First-principles data

We ran LAK on r2SCAN geometries on an O atom (bonded to 3 Ga; 1.81 Å from the defect) at an O vacancy (charge 0; the missing O was bonded to 3 Ga; nearest metals Ga at 1.5 Å, Ga at 1.5 Å, Ga at 2.0 Å, Ga at 3.2 Å and Zn at 3.3 Å) in amorphous GaZnO_x (Ga/Zn = 5/1) (remark: such values missed their lab check; a learned potential made the glass) and found that its ¹⁷O QCC (C_Q) is -5.17 MHz.